First-principles data

According to ωB97M-V/C-PCM//B3LYP-D4, Si–N bond cleavage in Si(CH₃)(OH)₂-NHSiH₃ (SiCN cluster model) by OH⁻ and N(CH₃)₄⁺ in aqueous solution (3 more waters included explicitly, 1 mol dm⁻³ etchant with its components already associated, proceeds associatively) (remark: this method missed its lab check; ωB97M-V's Si-N barriers are far below those from measured etch rates) has a Gibbs energy barrier at 25 °C (largest rise from the reactants or any minimum reached first) of 65.1 kJ/mol and a log10 of the Eyring rate per bond in s⁻¹ (25 °C, 1 mol/L of preassociated etchant) of 1.4. At the PBE0-D3(BJ)/SMD//B3LYP-D4 level, the aqueous cleavage of the Nb-O bond of NbO(OH)2-ONbO(OH)2 (a cluster model of Nb2O5) by H3PO4 (3 further explicit waters, etchant at 1 mol/L, an alternative to the lowest path found, a path on which the metal first binds the new group) (remark: this method missed its lab check; rough, as a constrained structure stands in for a saddle; the metal has fewer neighbors than in many solids, so may react far more easily than its film; the metal may hold too few waters; ωB97M-V's barriers on metals are below measured ones; forms with a further bridge, which can be much lower, were left out) shows a Gibbs energy barrier at 25 °C (largest rise from the reactants or any minimum reached first) of 37.6 kJ/mol. At the LC-ωPBE-D3(BJ)/SMD//B3LYP-D4 level, H₂PO₄⁻-mediated hydrolysis of the Si–O linkage in the SiO₂ model compound SiF₃-OSiH₃ under aqueous conditions (3 added explicit waters, c(etchant) = 1 mol/L, along the associative path) (remark: this method missed its lab check; another of the molecules may react from a side branch more easily) shows a Gibbs energy barrier at 25 °C (largest rise from the reactants or any minimum reached first) of 51.6 kJ/mol and a log10 of the Eyring rate per bond in s⁻¹ (25 °C, 1 mol/L of etchant) of 3.8. At the r2SCAN-D4/SMD//B3LYP-D4 level, Si–O bond cleavage in Si(OH)₃-OSi(OH)₃ (a cluster model of SiO₂) by H₃PO₄ in aqueous solution (6 added explicit waters, c(etchant) = 1 mol/L, associative path instead of the lowest path located) (remark: this method missed its lab check) shows a Gibbs energy barrier at 25 °C (largest rise from the reactants or any minimum reached first) of 73.1 kJ/mol. According to LC-ωPBE-D3(BJ)/SMD//B3LYP-D4, H₂F₃⁻ attack on cluster-modeled low-k organosilicate (Si(CH₃)₂(OH)-OSi(OH)₃) in water with Si-O bond rupture (3 added explicit waters, c(etchant) = 1 mol/L, along the associative path) (remark: this method missed its lab check) has a Gibbs energy barrier at 25 °C (largest rise from the reactants or any minimum reached first) of 74.8 kJ/mol and a log10 of the Eyring rate per bond in s⁻¹ (25 °C, 1 mol/L of etchant) of -0.3. At the r2SCAN-D4/SMD//B3LYP-D4 level, HF attack on the Si-O bond of the cluster Si(OH)₃-OC₂H₅ representing deposited SiO₂, aqueous phase (3 added explicit waters, c(etchant) = 1 mol/L, associative path instead of the lowest path located) (remark: this method missed its lab check) shows a Gibbs energy barrier at 25 °C (largest rise from the reactants or any minimum reached first) of 58.1 kJ/mol. At the LC-ωPBE-D3(BJ)/SMD//B3LYP-D4 level, the aqueous oxidation of the Ge-Ge bond of Ge(GeH3)2(OH)-GeH3 (a cluster model of germanium) by ClO⁻ (3 further explicit waters, etchant at 1 mol/L, one-step oxidation) (remark: this method missed its lab check; only the oxidant's O transfer was searched, and its Cl transfer may be much faster; ωB97M-V's barriers for Ge and SiGe are far above those from measured etch rates) shows a Gibbs energy barrier at 25 °C (largest rise from the reactants or any minimum reached first) of 113.3 kJ/mol and a log10 of the Eyring rate per bond in s⁻¹ (25 °C, 1 mol/L of etchant) of -7.1. According to ωB97M-V/C-PCM//B3LYP-D4, Si(SiH₃)₃-Br + OH⁻ (Si-Br cleavage in water, cluster model of halogen-etched Si) (no-adduct direct mechanism, +1 explicit H2O, 1 M etchant) (remark: this method missed its lab check; rough, as its top isn't a saddle; with so few waters the barrier may be far off) has a Gibbs energy barrier at 25 °C (largest rise from the reactants or any minimum reached first) of 30.6 kJ/mol and a log10 of the Eyring rate per bond in s⁻¹ (25 °C, 1 mol/L of etchant) of 7.4. At the ωB97M-V/C-PCM//B3LYP-D4 level, Si–Si bond scission in SiF₃-Si(SiH₃)₂GeH₃ (SiGe cluster model) by aqueous F⁻ (3 added explicit waters, c(etchant) = 1 mol/L, along the associative path) (remark: this method missed its lab check; the vibrations don't confirm a saddle) shows a Gibbs energy barrier at 25 °C (largest rise from the reactants or any minimum reached first) of 34.9 kJ/mol and a log10 of the Eyring rate per bond in s⁻¹ (25 °C, 1 mol/L of etchant) of 6.7. According to ωB97M-V/C-PCM//B3LYP-D4, HF₂⁻-induced Si–Si cleavage of Si(SiH₃)(OH)₂-SiH₃ in water (cluster model for Si) (2 added explicit waters, c(etchant) = 1 mol/L, along the associative path) (remark: this method missed its lab check) has a Gibbs energy barrier at 25 °C (largest rise from the reactants or any minimum reached first) of 48.8 kJ/mol and a log10 of the Eyring rate per bond in s⁻¹ (25 °C, 1 mol/L of etchant) of 4.2. According to ωB97M-V/C-PCM//B3LYP-D4, the cleavage of the Si–N bond of the silicon nitride cluster model SiF₃-NHSiH₃ by H₃PO₄ in aqueous solution (2 added explicit waters, c(etchant) = 1 mol/L, along the associative path) (remark: this method missed its lab check; rough, as its top isn't a saddle; ωB97M-V's Si-N barriers are far below those from measured etch rates) has a Gibbs energy barrier at 25 °C (largest rise from the reactants or any minimum reached first, even off the path) of 51.5 kJ/mol and a log10 of the Eyring rate per bond in s⁻¹ (25 °C, 1 mol/L of etchant) of 3.8. At the ωB97M-V/C-PCM//B3LYP-D4 level, the aqueous cleavage of the Ge-Si bond of GeH2(SiH3)-SiH3 (a cluster model of SiGe) by HF2⁻ (4 further explicit waters, etchant at 1 mol/L, direct path with no adduct) (remark: this method missed its lab check; ωB97M-V's barriers for Ge and SiGe are far above those from measured etch rates) shows a Gibbs energy barrier at 25 °C (largest rise from the reactants or any minimum reached first) of 157.9 kJ/mol and a log10 of the Eyring rate per bond in s⁻¹ (25 °C, 1 mol/L of etchant) of -14.9.